{"formula": "amorphous InGaZnO4 (cooled at 3 K/ps)", "case": "O atom (of those within 4 Å) whose 1s level changes most at an O vacancy holding one H (charge -1; with two electrons trapped on metals)", "xc": "r²SCAN ΔSCF", "remark": "not checked against measurements; a learned potential made the glass; without the cell's charged background, about 0.2 eV higher per unit of positive charge; some sites may ionize in a larger cell; some sites include a lasting rearrangement of the glass; most sites are probably less stable than at charge +1", "site-averaged O 1s CLS (19 sites, site BE minus mean O BE in the defect-free film) [eV]": -0.36, "O 1s core-level shift (CLS) from the mean O 1s BE of the defect-free film, minimum across 19 sites [eV]": -1.16, "shift in O 1s core-electron binding energy (ΔCEBE) from the O average of the film without defects, maximum of 19 sites [eV]": 0.44}